With r²SCAN on HSE06 geometries, we obtain for Sn on Hf's site next to a vacancy of O in monoclinic HfO2 (P21/c) (charge +1, spin 1/2, on the O site with 3 Hf at a mean 2.08 Å, about C1 symmetry, nucleus: O with 3 Hf at 2.06 to 2.09 Å, 3.54 Å from the atom with the most spin) (remark: this charge is never the stable one; the sign means little, as η is near 1) a ¹⁷O NQCC of 0.90 MHz.
With DD-PBE0 on HSE06 geometries, we obtain for the As_Si–N_O center in alpha-quartz silicon(IV) oxide (P3221, #154) (charge -1, spin 1/2, about C1 symmetry, nucleus: O with 1 Si at 1.60 Å and 1 As at 1.95 Å, 1.95 Å from the atom with the most spin) (remark: this charge is never the stable one; the sign means little, as η is near 1) a ¹⁷O NQCC of -4.91 MHz.
Calculations on V_Al in alpha-aluminum(III) oxide (R-3c, #167) (charge +1, spin 1, about C1 symmetry, nucleus: O with 3 Al at 1.87 to 1.93 Å, with the most spin, mean of 2 alike) with r²SCAN on HSE06 geometries (remark: the state is in doubt) yield a ¹⁷O NQCC of -11.5 MHz and a ∫(ρ↑ − ρ↓) dV over the atom's Voronoi cell of 0.705 electrons.
With r²SCAN on HSE06 geometries, we obtain for O_i in monoclinic indium gallium zinc oxide (InGaZnO4) (P2/m, #10) (Ga and Zn ordered in rows, charge +1, spin 1/2, about Cs symmetry, nucleus: O with 1 Zn at 2.00 Å and 3 In at 2.15 to 2.18 Å, 3.8 Å from the atom with the most spin, mean of 2 alike) (remark: the state is in doubt) a ¹⁷O NQCC of 0.89 MHz and a ∫(ρ↑ − ρ↓) dV over the atom's Voronoi cell of 0.040 electrons.
Calculations on Cu on Zn's site in wurtzite ZnO (P63mc) (charge +1, spin 1, about C1 symmetry, nucleus: O with 1 Cu at 1.88 Å and 3 Zn at 2.00 to 2.05 Å, 1.88 Å from the atom with the most spin) with r²SCAN on HSE06 geometries yield a ¹⁷O NQCC of -2.50 MHz and a ∫(ρ↑ − ρ↓) dV over the atom's Voronoi cell of 0.183 electrons.
Calculations on the V_Hf–V_O center in monoclinic hafnium zirconate (HfZrO4) (Pc, #7) (polar orthorhombic phase, Hf and Zr in alternate (001) planes, charge -3, spin 1/2, on the O site with 2 Hf and 1 Zr at a mean 2.11 Å, about C1 symmetry, nucleus: O with 2 Hf at 2.11 to 2.24 Å and 2 Zr at 2.13 to 2.28 Å, 2.28 Å from the atom with the most spin) with r²SCAN on HSE06 geometries yield a ¹⁷O NQCC of -1.24 MHz and a ∫(ρ↑ − ρ↓) dV over the atom's Voronoi cell of 0.015 electrons.
Calculations on Al_Ti in rutile (titanium(IV) oxide) (charge 0, spin 1/2, about C1 symmetry, nucleus: O with 3 Ti at 1.90 to 2.02 Å, 2.77 Å from the atom with the most spin, mean of 2 alike) with DD-PBE0 on HSE06 geometries (remark: the sign means little, as η is near 1) yield a ¹⁷O NQCC of 1.43 MHz.
Calculations on interstitial N in bixbyite In2O3 (Ia-3) (charge 0, spin 1/2, about C1 symmetry, nucleus: O with 4 In at 2.14 to 2.25 Å, 2.78 Å from the atom with the most spin) with r²SCAN on HSE06 geometries yield a ¹⁷O NQCC of 2.13 MHz and a ∫(ρ↑ − ρ↓) dV over the atom's Voronoi cell of 0.021 electrons.
With r²SCAN on HSE06 geometries, we obtain for the Cl_O–V_O center in monoclinic zirconium(IV) oxide (P21/c, #14) (charge -2, spin 1/2, on the O site with 4 Zr at a mean 2.21 Å and the O site with 3 Zr at a mean 2.09 Å, about C1 symmetry, nucleus: O with 4 Zr at 2.14 to 2.30 Å, 2.3 Å from the atom with the most spin) (remark: the sign means little, as η is near 1) a ¹⁷O NQCC of 0.55 MHz.
With r²SCAN on HSE06 geometries, we obtain for N_O in argutite (germanium(IV) oxide) (charge +2, spin 1/2, about C1 symmetry, nucleus: O with 3 Ge at 1.89 to 1.92 Å, 2.34 Å from the atom with the most spin) (remark: this charge is never the stable one) a ¹⁷O NQCC of 7.12 MHz and a ∫(ρ↑ − ρ↓) dV over the atom's Voronoi cell of 0.089 electrons.
With r²SCAN on HSE06 geometries, we obtain for the Mg_Ga–V_O center in β-gallium sesquioxide (C2/m, #12) (charge 0, spin 1/2, on the O site with 3 Ga at a mean 1.91 Å and the Ga site with 6 O at a mean 2.00 Å, about C1 symmetry, nucleus: O with 4 Ga at 1.87 to 2.07 Å, 1.87 Å from the atom with the most spin) (remark: this charge is never the stable one) a ¹⁷O NQCC of -2.42 MHz and a ∫(ρ↑ − ρ↓) dV over the atom's Voronoi cell of 0.041 electrons.